Calculated properties

| formula | system | functional | remark | result |
|---|---|---|---|---|
| abstraction Sn(CH₃)₄(g) + NH₂(g) → Sn(CH₂)(CH₃)₃(g) + NH₃(g) | - | PBE0-D3(BJ)//ωB97X-D3(BJ) | - | molar reaction enthalpy Δ_rH at T = 298 K -18.4 kJ mol⁻¹ |
| protolytic elimination of HCl from Sc(NH₂)₂Cl + NH₃ to form Sc(NH₂)₃ in the gas phase | - | PBE0-D3(BJ)//ωB97X-D3(BJ) | the same calculation in ωB97M-V missed its lab check on transition metals' reaction enthalpies | molar reaction enthalpy Δ_rH at T = 298 K 124.7 kJ mol⁻¹ |
| gas-phase ligand exchange Ir(hfac)(CO)2 + SiH3N(CH3)2 → Ir(N(CH3)2)(CO)2 + SiH3OC(CF3)(CHC(CF3)(O)) | hfac: hexafluoroacetylacetonate | r²SCAN-D4//ωB97X-D3(BJ) | not checked against measurements | molar reaction enthalpy Δ_rH at T = 298 K 116.7 kJ mol⁻¹ |
| the gas-phase protolysis Mo((CH3)3CN)2(N(CH3)2)2 + HCOOH → Mo((CH3)3CN)2(N(CH3)2)(HCOO) + HN(CH3)2 | - | PW6B95-D3(BJ)//ωB97X-D3(BJ) | the same calculation in ωB97M-V missed its lab check on transition metals' reaction enthalpies | molar reaction enthalpy Δ_rH at T = 298 K -45.7 kJ mol⁻¹ |
| protolytic elimination of HI from SiH₂I₂ + CH₃SH to form SiH₂ISCH₃ in the gas phase | - | ωB97M-V//ωB97X-D3(BJ) | - | molar reaction enthalpy Δ_rH at T = 298 K 12.9 kJ mol⁻¹; ΔG of reaction at 100 °C and 1 bar 16.5 kJ mol⁻¹; ΔG of reaction at 200 °C and 1 bar 17.6 kJ mol⁻¹; ΔG of reaction at 300 °C and 1 bar 18.5 kJ mol⁻¹; ΔG of reaction at 400 °C and 1 bar 19.4 kJ mol⁻¹ |
| gas-phase oxidative addition Ir(EtCp) + HBr → IrH(EtCp)Br | - | r²SCAN-D4//ωB97X-D3(BJ) | the same calculation in ωB97M-V missed its lab check on transition metals' reaction enthalpies; strong spin-orbit coupling is left out | molar reaction enthalpy Δ_rH at T = 298 K -374.0 kJ mol⁻¹ |
| abstraction Sn(CH₃)₄(g) + OH(g) → Sn(CH₂)(CH₃)₃(g) + H₂O(g) | - | ωB97M-V//ωB97X-D3(BJ) | - | molar reaction enthalpy Δ_rH at T = 298 K -59.9 kJ mol⁻¹; ΔG of reaction at 100 °C and 1 bar -74.5 kJ mol⁻¹; ΔG of reaction at 200 °C and 1 bar -78.4 kJ mol⁻¹; ΔG of reaction at 300 °C and 1 bar -82.3 kJ mol⁻¹; ΔG of reaction at 400 °C and 1 bar -86.1 kJ mol⁻¹ |
| protolytic elimination of HCl from Sn(NH₂)₃Cl + NH₃ to form Sn(NH₂)₄ in the gas phase | - | r²SCAN-D4//ωB97X-D3(BJ) | - | molar reaction enthalpy Δ_rH at T = 298 K 97.3 kJ mol⁻¹ |
| gas-phase ligand transfer Ta(N(CH₃)₂)5 + SiH₂Cl₂ -> TaH(N(CH₃)₂)4 + SiHCl₂N(CH₃)₂ | - | ωB97M-V//ωB97X-D3(BJ) | not checked against measurements | molar reaction enthalpy Δ_rH at T = 298 K -12.7 kJ mol⁻¹; ΔG of reaction at 100 °C and 1 bar -26.8 kJ mol⁻¹; ΔG of reaction at 200 °C and 1 bar -29.7 kJ mol⁻¹; ΔG of reaction at 300 °C and 1 bar -32.5 kJ mol⁻¹; ΔG of reaction at 400 °C and 1 bar -35.2 kJ mol⁻¹ |
| gas-phase ligand exchange Ti(N(CH3)2)2Cl2 + AlCl3 → Ti(N(CH3)2)Cl3 + Al(N(CH3)2)Cl2 | - | ωB97M-V//ωB97X-D3(BJ) | not checked against measurements | molar reaction enthalpy Δ_rH at T = 298 K 2.8 kJ mol⁻¹; ΔG of reaction at 100 °C and 1 bar 2.0 kJ mol⁻¹; ΔG of reaction at 200 °C and 1 bar 1.7 kJ mol⁻¹; ΔG of reaction at 300 °C and 1 bar 1.3 kJ mol⁻¹; ΔG of reaction at 400 °C and 1 bar 1.0 kJ mol⁻¹ |
| ligand-exchange pathway from NbHF₄ + BH₃ to NbH₂F₃ + BH₂F in the gas phase | - | PBE0-D3(BJ)//ωB97X-D3(BJ) | not checked against measurements | molar reaction enthalpy Δ_rH at T = 298 K 21.8 kJ mol⁻¹ |
| protolytic elimination of CH₄ from In(CH₃)(OH)₂ + H₂O to form In(OH)₃ in the gas phase | - | PBE0-D3(BJ)//ωB97X-D3(BJ) | - | molar reaction enthalpy Δ_rH at T = 298 K -26.4 kJ mol⁻¹ |